{"compound": "CaMgAuIn", "system": "(110) film, about 12 Å thick (on the ordered crystal's own axes), with Cd for the outermost In", "method": "MS-B86bl", "remark": "doubtful", "density of states within about 0.2 eV of the Fermi level [states/eV per atom]": 0.572}
{"compound": "Sc5Cu4Al", "space_group": "P4/mmm", "method": "DFT-HSE06", "density of states within about 0.2 eV of the Fermi level [states/eV per atom]": 0.521}
{"compound": "(010) Co2SnGe surface", "space_group": "P2_1/c", "system": "film 9.4 angstroms in thickness", "method": "DFT-PBEsol", "density of states within about 0.2 eV of the Fermi level [states/eV per atom]": 0.759}
{"compound": "(100) WCo3 surface", "space_group": "I4/mmm", "system": "film 3.6 angstroms in thickness", "method": "DFT-PBEsol", "density of states within about 0.2 eV of the Fermi level [states/eV per atom]": 1.381, "spin polarisation near the Fermi level [%]": -39.99, "largest spin moment on one atom [μB]": 1.143}
{"compound": "(10-10) Sc3Sb2S surface", "space_group": "P-3m1", "system": "film 13.6 angstroms in thickness", "method": "HSEsol+SOC", "density of states within about 0.2 eV of the Fermi level [states/eV per atom]": 0.298}
{"compound": "VSn2Se6", "space_group": "C2/m", "system": "2D slab, layer count 1", "method": "DFT (LDA)", "density of states within about 0.2 eV of the Fermi level [states/eV per atom]": 0.608, "spin polarisation near the Fermi level [%]": 62.74, "largest spin moment on one atom [μB]": 1.002}
{"compound": "(100) MgSc2Sn2 surface", "space_group": "P4/mbm", "system": "film 11.1 angstroms in thickness", "method": "DFT-r2SCAN", "density of states within about 0.2 eV of the Fermi level [states/eV per atom]": 0.550}
{"compound": "YZnSn2", "system": "(100) thin film, approximately 9 Å thick", "method": "SG4", "density of states within about 0.2 eV of the Fermi level [states/eV per atom]": 0.524}